compound, symmetry, system, functional, remark, result, observed
SrFe2ZrO6, P4/mmm, -, r2SCAN+rVV10, -, electronic DOS in a window of about ±0.2 eV centered on the Fermi energy 0.458 states/eV per atom; spin polarization P close to the Fermi level -57.84 %; maximum local spin moment 3.095 Bohr magnetons, -
PbS, -, ultrathin sheet, LDA, -, conduction band minimum below the vacuum level 3.1 eV, -
Ga3Al3P5As, P3m1, +1% biaxial strain in the (0001) plane, GFN1-xTB (tight binding), -, average volume per atom 22 Å3/atom, -
InMo3, Fm-3m, -, PET-MAD-S 1.6 (machine-learned potential), without LO-TO splitting, maximum zone-center phonon frequency (no LO-TO splitting) 214 1/cm, -
In3ScO6, R-3, R-3 order with 50% unlike pairs, SCAN, doubtful: it includes the strain energy of another functional's geometry, E_form -2.3 eV per atom, -
cubic ZnS, -, +1% biaxial strain in the (111) plane, GW (G₀W₀@PBE), -, theoretical E_g^dir 3.250 eV, "unstrained ZnS (zinc blende, F-43m): band gap 3.7 eV"
GeSiCSn, Pmm2, -, PET-MAD-S 1.6 (machine-learned potential), doubtful: it relaxed to a cell whose proportions differ from the given one's by over 8%, E_form 0.4 eV per atom, -
Sn2GeC, P-4m2, at 6 GPa, PBE+D3, -, electronic DOS in a window of about ±0.2 eV centered on the Fermi energy 0.165 states/eV per atom; ⟨v_F⟩ 3.897 10⁵ m/s, -
NaV4Fe3O12, R-3, -, PBE+U, -, average volume per atom 10 Å3/atom, -
La2YAlO6, Amm2, -, PBE, doubtful: it includes the strain energy of another functional's geometry, E_form -3.3 eV per atom, -
Sr3Mo2O9, R-3c, -, PET-OMat-S (machine-learned potential), -, average volume per atom 14 Å3/atom, -
SrSe, Fm-3m, +3.6% shear strain between [001] and [110], PBE+D3(BJ), -, hole effective mass (harmonic mean over directions) 0.430 m0, -